Re2Mo2S5Te2Se (Pm, #6); r²SCAN+rVV10+SOC; theoretical band gap: 0.0 eV
Al4Ni3Co (Pmmm, #47); HSE; near-Fermi-level density of states (DOS, window half-width ≈ 0.4 eV): 0.282 states/eV per atom
scheelite-type WBaO4 (I41/a, #88), Ni_W, 1/8 substitution; r²SCAN; theoretical largest gap near EF: 2.546 eV; theoretical energy of the lowest unoccupied state relative to the highest occupied state: 0.483 eV
ScTe (P4/nmm, #129); r²SCAN; near-Fermi-level density of states (DOS, window half-width ≈ 0.2 eV): 0.606 states/eV per atom; avg. Fermi velocity vF: 3.873 10⁵ m/s
Ga3RhY2 (10-10) (P63/mmc, #194), 9.4 Å thick film; r²SCAN+rVV10; near-Fermi-level density of states (DOS, window half-width ≈ 0.2 eV): 0.430 states/eV per atom
V2Ca3O8 (C2/m, #12), Ti_V, 1/8 substitution; GGA-PBEsol; energy of substitution: 1.5 eV
ZnIr2V (P4/mmm, #123); GGA-PBEsol; near-Fermi-level density of states (DOS, window half-width ≈ 0.2 eV): 0.750 states/eV per atom; avg. Fermi velocity vF: 5.055 10⁵ m/s; Voigt–Reuss–Hill shear modulus: 104.3 GPa; Hill Young's modulus EH: 274.9 GPa; elastic stiffness constant C11: 433.9 GPa; elastic stiffness constant C12: 131.5 GPa
Zn6MgS7 (R3m, #160), V_Zn^0 (site 3 of 6), 42-site supercell, all Δμ = 0 relative to the elemental phases; r²SCAN; E_f: 4.7 eV
PtMn3S8 (R-3m, #166), 2D sheet, layer count 1; r²SCAN; hole effective mass (harmonic mean over directions): 0.750 mₑ; largest on-site spin moment: 3.127 μ_B
Hf2ZrC2N (P3m1), (11-20) surface, 9.8 Å film; r²SCAN; theoretical band gap: 0.0 eV
vacancy-ordered double perovskite Rb2PdBr6 (Fm-3m), (110) surface, 14.6 Å film; LDA; ionization potential: 6.6 eV
Cu2CeLiP2 (11-20) (P-3m1, #164), 7.9 Å thick film; optPBE-vdW; near-Fermi-level density of states (DOS, window half-width ≈ 0.2 eV): 1.094 states/eV per atom; spin polarization around the Fermi energy: 88.22 %; largest on-site spin moment: 0.955 μ_B